Calculated properties

## C$_6$H$_5$NO$_3$ [P2$_1$/m], pressure: 2 GPa
r2SCAN+D3(BJ)-ATM results
m$_e$*: 1.70 mₑ

## O$_8$P$_2$PbTi [C2/m]
PBEsol+U results
remark: doubtful
m$_e$*: 2.09 mₑ